Computed values

| crystal | symmetry | functional | result |
|---|---|---|---|
| La2AgIn3 | Pmm2, No. 25 | DFT (r2SCAN) | number of electrons in occupied 5d states per La atom 2.2; band center ε_5d − EF of occupied La states -1.92 eV; number of electrons in occupied 4f states per La atom 0.1; band center ε_4f − EF of occupied La states -1.31 eV; number of electrons in occupied 4d states per Ag atom 9.7; band center ε_4d − EF of occupied Ag states -5.06 eV |
| Am2O2I | C2/m, No. 12 | DFT (r2SCAN) | number of electrons in occupied 5p states per I atom 5.2; band center ε_5p − EF of occupied I states -4.38 eV |
| Cu2Mo(NH3)4(CN)8 | Fdd2 | r2SCAN+rVV10 | number of electrons in occupied 3d states per Cu atom 9.3; copper 3d band centre (filled states only, valence band top at zero) -2.79 eV; number of electrons in occupied 4d states per Mo atom 4.9; molybdenum 4d band centre (filled states only, valence band top at zero) -4.08 eV; number of electrons in occupied 2p states per C atom 2.4; carbon 2p band centre (filled states only, valence band top at zero) -4.35 eV |
| ordered Cd0.5Zn0.5NiF4 | Cmmm, No. 65 | r2SCAN+U | number of electrons in occupied 4d states per Cd atom 9.9; cadmium 4d band centre (filled states only, valence band top at zero) -5.43 eV; number of electrons in occupied 3d states per Zn atom 10; zinc 3d band centre (filled states only, valence band top at zero) -3.16 eV; number of electrons in occupied 3d states per Ni atom 8.1; nickel 3d band centre (filled states only, valence band top at zero) -1.65 eV |
| NbTeI3 | P2/c, No. 13 | r2SCAN+rVV10 | number of electrons in occupied 4d states per Nb atom 4.1; niobium 4d band centre (filled states only, valence band top at zero) -2.62 eV; number of electrons in occupied 5s states per Te atom 1.9; tellurium 5s band centre (filled states only, valence band top at zero) -11.12 eV; number of electrons in occupied 5p states per Te atom 3.9; tellurium 5p band centre (filled states only, valence band top at zero) -2.93 eV |
| Y2RhAu3Ga4 | P-4m2 | DFT (r2SCAN) | number of electrons in occupied 4s states per Ga atom 1.2; band center ε_4s − EF of occupied Ga states -6.98 eV; number of electrons in occupied 4p states per Ga atom 2.4; band center ε_4p − EF of occupied Ga states -3.44 eV |
| ScCu3Ge2 | C2/m, No. 12 | DFT (r2SCAN) | number of electrons in occupied 4p states per Ge atom 3.4; band center ε_4p − EF of occupied Ge states -3.65 eV |
| ScTi2GaC | P4/mmm, No. 123 | DFT (r2SCAN) | number of electrons in occupied 3d states per Sc atom 1.9; band center ε_3d − EF of occupied Sc states -2.45 eV; number of electrons in occupied 3d states per Ti atom 2.8; band center ε_3d − EF of occupied Ti states -2.08 eV; number of electrons in occupied 4s states per Ga atom 1.2; band center ε_4s − EF of occupied Ga states -6.80 eV |
| KNa5I6 | C2/m | r2SCAN+rVV10 | number of electrons in occupied 3p states per K atom 6.0; potassium 3p band centre (filled states only, valence band top at zero) -12.35 eV; number of electrons in occupied 5p states per I atom 5.7; iodine 5p band centre (filled states only, valence band top at zero) -0.91 eV |
| Mn3NiAs4 | P2/m, No. 10 | DFT (r2SCAN) | number of electrons in occupied 4p states per As atom 3.9; band center ε_4p − EF of occupied As states -3.78 eV |
| orthorhombic Gd2Si2O7 | Pnma, No. 62 | DFT (r2SCAN) | number of electrons in occupied 2p states per O atom 5.0; oxygen 2p band centre (filled states only, valence band top at zero) -2.26 eV |
| CuAu6In | Amm2 | DFT (r2SCAN) | number of electrons in occupied 3d states per Cu atom 9.8; band center ε_3d − EF of occupied Cu states -2.47 eV; number of electrons in occupied 5d states per Au atom 9.7; band center ε_5d − EF of occupied Au states -4.62 eV; number of electrons in occupied 5s states per In atom 1.3; band center ε_5s − EF of occupied In states -6.42 eV |
| Sc4CuZn2Ga | R-3m | DFT (r2SCAN) | number of electrons in occupied 4s states per Ga atom 1.3; band center ε_4s − EF of occupied Ga states -6.61 eV; number of electrons in occupied 4p states per Ga atom 3.0; band center ε_4p − EF of occupied Ga states -2.32 eV |
| Na3La2ScSe6 | C2/m, No. 12 | r2SCAN+rVV10 | number of electrons in occupied 5d states per La atom 1.8; number of electrons in occupied 4f states per La atom 0.2; lanthanum 4f band centre (filled states only, valence band top at zero) -0.82 eV; number of electrons in occupied 3d states per Sc atom 1.6; number of electrons in occupied 4p states per Se atom 4.9; selenium 4p band centre (filled states only, valence band top at zero) -1.39 eV |
| HfMn2Ga4 | I4/mmm, No. 139 | DFT (r2SCAN) | number of electrons in occupied 4p states per Ga atom 2.4; band center ε_4p − EF of occupied Ga states -3.93 eV |
| AgCuO2 | P2/m, No. 10 | r2SCAN+U | number of electrons in occupied 4d states per Ag atom 9.5; band center ε_4d − EF of occupied Ag states -3.97 eV; number of electrons in occupied 3d states per Cu atom 9.2; band center ε_3d − EF of occupied Cu states -4.32 eV; number of electrons in occupied 2p states per O atom 5.0; band center ε_2p − EF of occupied O states -4.16 eV |